Computed values

Crystal, System, Theory, Remark, E_seg vs. substitutional solute in bulk Cu (E_seg < 0: segregation favored) [eV]
Bi impurity at the Σ7 (321)[1̄11] symmetric tilt grain boundary of face-centered cubic Cu, "solute on the Cu site 0.5 Å away from the interface plane, boundary area of 0.96 nm² per solute atom", r2SCAN meta-GGA, this method missed its lab check, -0.95